Calculated properties

bare Pd(111), surface Pd atom (bonded to 9 Pd, and to N of the adsorbate; 0.1 Å above the adsorbate-free surface's top heavy atom; one of 2 alike) beside the adsorbed product of the step SiMe3(NMe2) → SiMe3* + NMe2*, coverage 0.95 per nm²
functional: PBEsol ΔSCF on r²SCAN+rVV10 geometries
remark: its lab check passed, but had no case like this; the product may have lower forms
Pd 3d5/2 core-level binding energy relative to E_F (calibrated against one experimental peak): 335.46 eV
Pd 3d5/2 binding energy shift relative to the substrate peak: 0.38 eV